Simulation summary

WSSe [C2/m], 2D slab, 1-layer; HSE06@PBE; CBM depth below vacuum 3.30 eV
ordered SnS1.25Te0.75 [R3m]; DFT (PBE); B_0 30 GPa
ordered W0.5Mo0.5O3 [P4mm], neutral oxygen vacancy (next to 1 W), 32-atom simulation cell, -1.5% equibiaxial strain parallel to (001); DFT (PBE); average outward relaxation of the first-neighbor shell around the defect 0.598 Å; largest displacement magnitude among host-lattice atoms 0.598 Å
monoclinic arsenic telluride, 2D slab, 2-layer slab; PBE+D3(BJ); hole eff. mass (directional harmonic avg.) 0.168 m_e
KPd2O3 [R-3m], neutral oxygen vacancy, pure-element reservoirs, 24-atom supercell; SevenNet-l3i5 (machine-learned potential); defect formation energy 2.12 eV
ordered W0.5Mo0.5C (10-10) surface [P-3m1], 7.6 Å thick layer; PET-OMat-S (machine-learned potential); specific surface energy 2.22 J/m²
InAl2Sb3 [P3m1], (11-20) surface, 8.8 Å film; DFT (LDA); specific surface energy 0.61 J/m²
LiAgS [I4/mmm]; DFT (r2SCAN); maximum zone-centre vibrational frequency of the computational cell 459.9 cm^-1
rock-salt lead selenide, neutral lithium interstitial defect, Se-rich limit, 32-atom supercell; DFT (LDA) (remark: doubtful: it includes the strain energy of another functional's geometry); defect formation energy -1.27 eV
rutile tin dioxide (1 0 0) surface, 11.9 Å thick layer; HSE06@PBE; calculated electronic band gap 2.98 eV; vs lab value: bulk SnO2 (P42/mnm): band gap 3.5 eV (approximate)
PdPt3Ge2Si2 [Pm]; rSCAN; DOS within ~0.4 eV of E_F 0.242 states/eV per atom
ordered Cd0.5Zn0.5ClBr [Cm], 2D slab, 2-layer slab; r2SCAN+D3(BJ); electron effective mass 0.36 m_e
ordered HgSe0.5S0.5 [P-4m2]; DFT (PBEsol); maximum zone-centre vibrational frequency of the computational cell 254.1 cm^-1; E_mix (ref. HgS and HgSe, both F-43m) 4.963 meV/atom
Hg4ZnTe5 [I-4m2], (100) surface, 4.6 Å film; MACE-MPA-0+D3(BJ) (machine-learned potential); specific surface energy 0.26 J/m²
1T-titanium diselenide [P-3m1], 2D slab, 3-layer slab; LDA (VWN); DOS within ~0.2 eV of E_F 0.312 states/eV per atom
YCI, neutral I vacancy in a sheet, 24-atom cell, from the pure elements; DFT (r2SCAN); defect formation energy 2.96 eV